Compound; Space group; Case; Method; Remark; Result
cubic Rh; Fm3̄m; randomly placed Si atoms on Rh sites, defect-to-lattice-site ratio 12.0:100; LDA on PBEsol geometries; -; density of states at the Fermi level 1.1 states/(eV atom)
cubic W; Im3̄m; free-standing 0.61 nm diameter [111] nanowire, 5-atom repeat unit; RPBE on rescaled r²SCAN geometries; -; density of states at the Fermi level 1.05 states/(eV atom)
tetragonal Al-Zr compound Al₃Zr; I4/mmm; randomly placed Zr vacancies, tetragonal D0_23, overall defect site fraction 12.0/100, or 48% on the zirconium sublattice; r²SCAN on PBEsol geometries; a cell changed shape, which a film might not allow; density of states at the Fermi level 0.36 states/(eV atom)
cubic molybdenum silicide Mo₃Si; Pm3̄n; randomly placed Si atoms on Mo sites, 3.1 defects per 100 lattice sites, i.e. 4% of the Mo sublattice; PBEsol; -; density of states at the Fermi level 0.50 states/(eV atom)
tetragonal tantalum arsenide TaAs; I4₁md; free-standing 1.12 nm thick (112) film, 10 atomic planes, top and bottom surfaces differ, upper one terminated by Ta; r2SCAN; "magnetic here, unlike the bulk, perhaps spuriously; functionals differ widely on its moments"; density of states at the Fermi level 0.227 states/(eV atom)
Al3Ti; I4/mmm; randomly placed Ti vacancies, D022 structure, 6.2 per 100 lattice sites, or 25% of the Ti sites; LDA on PBEsol geometries; -; density of states at the Fermi level 0.46 states/(eV atom)
cubic nickel silicide Ni₃Si; Pm3̄m; randomly placed Si atoms on Ni sites, 5.8 defects per 100 lattice sites, i.e. 8% of the Ni sublattice; r²SCAN on PBEsol geometries; -; density of states at the Fermi level 0.60 states/(eV atom)
Al3Sc; Pm-3m; free-standing 0.8 nm diameter [100] nanowire, 12 atoms per repeat, as Al9Sc3; PBEsol on rescaled r²SCAN geometries; -; density of states at the Fermi level 1.01 states/(eV atom)
cubic Ir-Al compound IrAl; Pm3̄m; free-standing 0.85 nm thick (110) film, 4-layer slab; PBEsol on rescaled r²SCAN geometries; -; density of states at the Fermi level 0.406 states/(eV atom)
tetragonal tungsten silicide WSi₂; I4/mmm; randomly placed interstitial H atoms, defect-to-lattice-site ratio 12.2:100; PBEsol; -; density of states at the Fermi level 0.23 states/(eV atom)
amorphous Al₃Lu (a-Al₃Lu); -; melt-and-quench method; r²SCAN on PBEsol geometries; a learned potential made the glass; "density of states at the Fermi level 0.44 states/(eV atom); energy above the Pm-3m crystal 0.194 eV/atom"
cubic Au; Fm3̄m; free-standing 3.1 nm thick (100) film, 15-layer slab; PBEsol + non-self-consistent spin-orbit coupling on rescaled r²SCAN geometries; -; density of states at the Fermi level 0.296 states/(eV atom)
WC; P-6m2; free-standing 0.97 nm diameter [10-10] nanowire, 36 atoms per repeat, as W18C18; RPBE on rescaled r²SCAN geometries; a slightly lower magnetic state may exist; density of states at the Fermi level 0.527 states/(eV atom)
cubic tantalum carbide TaC; Fm3̄m; randomly placed C vacancies, 2.9 defects per 100 lattice sites, i.e. 6% of the C sublattice; r²SCAN on PBEsol geometries; -; density of states at the Fermi level 0.29 states/(eV atom)
cubic Sc-Al compound ScAl; Pm3̄m; randomly placed Sc atoms on Al sites, 6.1 defects per 100 lattice sites, i.e. 12% of the Al sublattice; r²SCAN on PBEsol geometries; run without spin, though such a defect may be magnetic; density of states at the Fermi level 0.65 states/(eV atom)
CuAl; C2/m; randomly placed Al vacancies, 12.0 per 100 lattice sites, or 24% of the Al sites; LDA on PBEsol geometries; "the lattice partly rebuilt itself on relaxing; a cell changed shape, which a film might not allow; not fully relaxed"; density of states at the Fermi level 0.27 states/(eV atom)